Within r²SCAN, molybdenum on the titanium site in rutile (titanium dioxide) (spin state with total moment 1 μB for defect charge +1 and 2 μB for defect charge 0) (remark: depends on the cell's size; the host also self-traps holes; such values missed their lab check) is found to have an emission width at 0 K (hole capture at charge 0) of 0.43 eV.
Zinc on the zirconium site in baddeleyite (zirconia) (spin state with total moment 2 μB for defect charge +2 and 1 μB for defect charge +1) was studied in HISS (remark: the same atoms are lower as another defect; one charge is never the lowest (negative U); such values missed their lab check), where its emission width at 0 K (electron capture at charge +2) equals 0.52 eV.